At the PET-MAD-S 1.6 (machine-learned potential) level, β-molybdenum digermanide (space group I4/mmm) (+3% shear strain between [001] and [100]) shows a lowest optical-branch frequency at the BZ center (negative for an imaginary mode) of 178.0 cm⁻¹.

According to HISS, Ge6SiC (space group P3m1) (-1.5% biaxial strain in the (0001) plane) has a theoretical E_gap of 0.00 eV.

At the DFT-LDA level, Zr4CuSnC2 (space group P-6m2) (remark: doubtful: it includes the strain energy of another functional's geometry) shows an E_f of -0.65 eV/atom.

According to DFT-LDA, NiAuIn (space group Imma) has a density of states within about 0.2 eV of the Fermi energy of 0.437 states/eV per atom.

According to rVV10, PtSSe (space group Pmn21) (remark: without LO-TO splitting) has a maximum zone-center phonon frequency (no LO-TO splitting) of 301 cm⁻¹.

According to SevenNet-0+D3(BJ) (machine-learned potential), Cd2SeTe (space group I-42d) has an average volume per atom of 31.5 Å³/atom.

According to PBEsol+SOC, La4Se3S (space group Pm-3m) has a theoretical E_gap of 0.00 eV.

According to SevenNet-0 (machine-learned potential), titanite-type CaGe2O5 (space group C2/c) (-1% biaxial strain in the (001) plane) has a total energy per atom referenced to zero strain of 1.726 meV per atom and a mean in-plane stress (negative in compression) of -2.367 GPa.

At the DFT-LDA level, SnBrI3 (space group P21) shows a bulk modulus K of 8 GPa.

According to r2SCAN meta-GGA, Li3LaBi2 (space group P-3m1) has a lowest optical-branch frequency at the BZ center (negative for an imaginary mode) of 63.38 cm⁻¹.

At the DFT (PBEsol) level, Mg3CdSe4 (space group R-3m) (on the lattice of Mg3ZnSe4) shows a lowest optical-branch frequency at the BZ center (negative for an imaginary mode) of 71.73 cm⁻¹, a mean high-frequency relative permittivity of 7.599 and a static refractive index n(0) averaged over directions of 2.757.

According to r²SCAN+rVV10, NbNiSn (space group F-43m) (at 3 GPa) has a density of states within about 0.2 eV of the Fermi energy of 1.100 states/eV per atom and an avg. Fermi velocity v_F of 2.487 10⁵ m/s.